First-principles data

CsNaBi (P1̄, #2) / r2SCAN+rVV10 / electron density-of-states effective mass 0.35 m₀ / conduction band effective density of states Nc at 300 K 5.2e+18 cm⁻³ / energy difference between the first and second conduction bands 1.46 eV / effective mass of a hole (m*h) 1.3 m₀ / hole DOS mass mdh 2.6 m₀ / effective density of states in the valence band at 300 K 1e+20 cm⁻³
Cs₃Rb₃Te₂Se₄ (P6̄2m, #189) / r2SCAN+rVV10 / electron density-of-states effective mass 2.2 m₀ / conduction band effective density of states Nc at 300 K 8.1e+19 cm⁻³ / energy difference between the first and second conduction bands 0.22 eV / effective mass of a hole (m*h) 2.3 m₀ / hole DOS mass mdh 6.6 m₀ / effective density of states in the valence band at 300 K 4.3e+20 cm⁻³
NaCuHfSeS2 (Cmcm) / r2SCAN / electron density-of-states effective mass 1.4 m₀ / conduction band effective density of states Nc at 300 K 3.9e+19 cm⁻³ / energy difference between the first and second conduction bands 0.00 eV / effective mass of a hole (m*h) 0.55 m₀ / hole DOS mass mdh 1.7 m₀ / effective density of states in the valence band at 300 K 5.4e+19 cm⁻³
SbO₂(OH) (Fdd2, #43) / r2SCAN / electron density-of-states effective mass 0.32 m₀ / conduction band effective density of states Nc at 300 K 4.6e+18 cm⁻³ / energy difference between the first and second conduction bands 4.14 eV / effective mass of a hole (m*h) 8.5 m₀ / hole DOS mass mdh 14 m₀ / effective density of states in the valence band at 300 K 1.3e+21 cm⁻³
(NH4)2C6O8N6 (C2/m) / r2SCAN+rVV10 / electron density-of-states effective mass 2.3 m₀ / conduction band effective density of states Nc at 300 K 8.9e+19 cm⁻³ / energy difference between the first and second conduction bands 0.61 eV / effective mass of a hole (m*h) 1.4 m₀ / hole DOS mass mdh 1.4 m₀ / effective density of states in the valence band at 300 K 4.2e+19 cm⁻³
SrUMoO₆ (C2/c, #15) / r2SCAN+U / electron density-of-states effective mass 33 m₀ / conduction band effective density of states Nc at 300 K 4.8e+21 cm⁻³ / E(next same-spin CB) − E(lowest CB) 0.00 eV / effective mass of a hole (m*h) 5.6 m₀ / hole DOS mass mdh 5.5 m₀ / effective density of states in the valence band at 300 K 3.2e+20 cm⁻³
Cs₃KCu₂F₉ (P3̄m1, #164) / r2SCAN / electron density-of-states effective mass 14 m₀ / conduction band effective density of states Nc at 300 K 1.4e+21 cm⁻³ / E(next same-spin CB) − E(lowest CB) 0.15 eV / effective mass of a hole (m*h) 48 m₀ / hole DOS mass mdh 17 m₀ / effective density of states in the valence band at 300 K 1.8e+21 cm⁻³
NH4LiSO4 (Pna21) / r2SCAN / electron density-of-states effective mass 0.60 m₀ / conduction band effective density of states Nc at 300 K 1.2e+19 cm⁻³ / energy difference between the first and second conduction bands 1.40 eV / effective mass of a hole (m*h) 13 m₀ / hole DOS mass mdh 10 m₀ / effective density of states in the valence band at 300 K 7.9e+20 cm⁻³